Calculated properties

Compound & Case & Functional & E$_{vac}$ − E$_{VBM}$ [eV] \\
\hline
boron monoselenide (BSe) & two-dimensional (2D) nanosheet, two layers, turned 180°, Se over Se & HISS & 6.42 \\